Computed values

With DFT-r2SCAN, we obtain for a Ga vacancy plus added H near the amorphous Al2O3/amorphous InGaZnO4 interface (2.2 Å into the amorphous InGaZnO4 from interface 1) (remark: one site in one model; includes a wider rearrangement of the stack; the passivant doesn't stay bonded at the defect; its depth differs with its charge; not checked against measurements) a binding energy E_b referenced to an isolated H atom, positive for a bound state, with the defect charge unchanged at +2 of 5.06 eV and a binding energy E_b referenced to an isolated H atom, positive for a bound state, with the defect charge unchanged at +1 of 4.30 eV.

With PBE0-D3(BJ) on r2SCAN+rVV10 geometries, we obtain for one CO molecule in a-SiN:H with 20 at.% H (Si44N62H26 model) (at one cell's lowest site, centred 2.11 Å from the nearest atom of the undisturbed glass, closest contact C to H 2.05 Å) (remark: not checked against measurements; the glass is a bond-switching model; for the intact gas, which may also react with the glass) an E(host + dissolved gas) − E(host) − E(free gas) of 0.24 eV.

With r2SCAN molecular dynamics, we obtain for the recoil ejection of SiH2 from the surface of (2×1)-reconstructed Si0.5Ge0.5(100) surface with one H bonded to each dimer atom and 1.6 HCl per nm² added afterward (kick along the outward normal to the group SiH2 as a whole, which has 1 Si-Si and 1 Si-Ge bonds to the surface and whose Si lies 1.87 Å below the highest atom, 1.22 nm² cell at 0 K, one trajectory after a recoil of 5.673 eV) a Δz of SiH2 at 8.95 fs of 0.52 Å, a Δz of SiH2 at 19.46 fs of 1.05 Å, a Δz of SiH2 at 33.43 fs of 1.56 Å, a Δz of SiH2 at 52.35 fs of 2.01 Å, a Δz of SiH2 at 85.35 fs of 2.52 Å and a Δz of SiH2 at 131.55 fs of 3.02 Å.

With rev-vdW-DF2, we obtain for TaI2 adsorbed on Si-terminated TaSi2(10-12) (remark: the surface itself rearranges) a shortest Ta–Si bond length between adsorbate and surface of 2.49 Å, a d_min(Ta_ads-Ta_surf) of 2.84 Å, a shortest I–Ta bond length between adsorbate and surface of 2.97 Å and a longest intra-adsorbate Ta-I bond length of 2.85 Å.